Computed values

crystal  space group  system  functional  remark  defect formation enthalpy ΔHf [eV]
Hf8C2N3  C2/m  neutral N vacancy (site 1 of 2), 26-atom cell, from the pure elements  optPBE-vdW  doubtful: it includes the strain energy of another functional's geometry  3.57